Q: What does RPBE ΔSCF on r²SCAN+rVV10 geometries give for a surface Ru atom (bonded to 9 Ru, and to O and C of the adsorbate; level with the adsorbate-free surface's top heavy atom; one of 3 alike) beside intact adsorbed tricarbonyl(2,3-dimethylbutadiene)ruthenium on bare Ru(0001) slab (coverage 0.99 per nm²) (remark: its lab check passed, but had no case like this; at best metastable, as a reacted form is lower)?
A: The Ru 3d5/2 core-level binding energy (CLBE, Fermi-level reference, aligned to one measured peak) is 279.94 eV and the ΔEB(Ru 3d5/2) relative to the substrate line is -0.05 eV.